1. (11-20) Al2GaP3 surface [P3m1, #156], d_slab = 3.8 Å: GGA-PBEsol (remark: doubtful: it includes the strain energy of another functional's geometry) surface energy 0.82 J/m²
2. MnP-type NiSi [Pnma], (100) surface, 5.2 Å film: SevenNet-0 (machine-learned potential) surface energy 1.67 J/m²
3. Al2PAs [R3m], (11-20) surface, 3.9 Å film: DFT-LDA (remark: doubtful: it includes the strain energy of another functional's geometry) surface energy 0.80 J/m²
4. (110) fcc Au surface, d_slab = 11.4 Å: r²SCAN surface energy 1.12 J/m²; vs lab value: Au (fcc, Fm-3m): mean surface energy 1.4 J/m² (solid surface tension)
5. AuCu3-type ScIn3 [Pm-3m], (111) surface, 5.1 Å film: GGA-PBEsol surface energy 0.84 J/m²
6. (100) C5SiTa6 surface [C2/m, #12], d_slab = 4.9 Å: PET-OMAD-S (machine-learned potential) surface energy 3.67 J/m²
7. (11-20) AsIn3NP surface [P3m1, #156], d_slab = 6.0 Å: GGA-PBE (remark: doubtful: it includes the strain energy of another functional's geometry) surface energy 0.44 J/m²
8. (001) AsF6Na surface [Fm-3m, #225], d_slab = 4.0 Å: PET-MAD-S 1.6 (machine-learned potential) surface energy 0.16 J/m²
9. Si2GeN4 [P21/m], (010) surface, 7.5 Å film: MS2 (remark: doubtful: it includes the strain energy of another functional's geometry) surface energy 2.61 J/m²
10. (001) rock salt SbSc surface [Fm-3m, #225], d_slab = 11.8 Å: PET-MAD-S 1.6 (machine-learned potential) surface energy 0.58 J/m²
11. (110) cubic AlAs surface, d_slab = 18.1 Å: RPBE (remark: doubtful: it includes the strain energy of another functional's geometry) surface energy 0.61 J/m²
12. ThB6 [Pm-3m], (311) surface, 4.9 Å film: GGA-PBEsol surface energy 2.46 J/m²
13. (11-20) Al6Ni surface [R-3m, #166], d_slab = 7.0 Å: EAM (force field) surface energy 1.15 J/m²
14. karrooite (MgTi2O5) [Cmcm], (001) surface, 15.0 Å film: r²SCAN surface energy 1.41 J/m²
15. (10-10) AlMg surface [R-3m, #166], d_slab = 9.6 Å: GGA-PBE surface energy 0.71 J/m²
16. (11-20) FePd surface [R-3m, #166], d_slab = 6.8 Å: EAM (force field) surface energy 1.82 J/m²
17. (11-20) Al2CO surface [P-6m2, #187], d_slab = 3.5 Å: GGA-PBEsol surface energy 1.25 J/m²
18. BSbO4 [I-4], (100) surface, 7.2 Å film: r²SCAN surface energy 1.26 J/m²
19. (100) ordered Sc0.6Al0.4N surface [C2/m, #12], d_slab = 8.8 Å: PET-OMAD-S (machine-learned potential) surface energy 2.95 J/m²
20. (001) rock salt HfN surface, d_slab = 6.7 Å: GGA-PBEsol surface energy 1.71 J/m²
21. (11-20) AlGeSr surface [P-6m2, #187], d_slab = 8.6 Å: r²SCAN surface energy 0.88 J/m²
22. O2Ti(B), (110) surface, d_slab = 10.7 Å: RPBE (remark: doubtful: it includes the strain energy of another functional's geometry) surface energy 0.41 J/m²; vs lab value: TiO2 (rutile, P42/mnm): mean surface energy 2.2 J/m² (calorimetry)
23. (11-20) ordered GaTe0.5Se0.5 surface [R-3m, #166], d_slab = 4.0 Å: PET-OMat-S (machine-learned potential) surface energy 0.11 J/m²
24. (001) BiGa surface [P4/nmm, #129], d_slab = 4.7 Å: GGA-PBEsol surface energy 0.32 J/m²
25. IrCoSi2 [P21], (100) surface, 9.1 Å film: GGA-PBE (remark: doubtful: it includes the strain energy of another functional's geometry) surface energy 2.12 J/m²
26. (11-20) FeNi surface [R-3m, #166], d_slab = 8.8 Å: SevenNet-l3i5 (machine-learned potential) surface energy 1.78 J/m²
27. (110) half-Heusler PtSnZr surface, d_slab = 11.3 Å: r²SCAN surface energy 1.92 J/m²
28. CaZrCo4Si4 [C2/m], (010) surface, 5.7 Å film: PW91 (remark: doubtful: it includes the strain energy of another functional's geometry) surface energy 2.21 J/m²
29. (010) IrPtSi2 surface [P2_1/m, #11], d_slab = 3.5 Å: GGA-PBEsol surface energy 1.67 J/m²
30. (100) AgAlCu surface [Imm2, #44], d_slab = 9.1 Å: optB86b-vdW (remark: doubtful: it includes the strain energy of another functional's geometry) surface energy 1.53 J/m²
31. (110) CoFe2Mn surface [P4mm, #99], d_slab = 7.9 Å: PET-OMat-S (machine-learned potential) surface energy 2.43 J/m²
32. (110) full-Heusler MnNi2Sn surface, d_slab = 6.3 Å: r²SCAN (remark: doubtful: it includes the strain energy of another functional's geometry) surface energy 1.30 J/m²